{"formula": "bcc Ag", "case": "at 2.5 GPa", "xc": "rSCAN", "electronic density of states near the Fermi level (within about 0.2 eV) [states/eV per atom]": 0.269, "avg. Fermi velocity v_F [10⁵ m/s]": 14.39}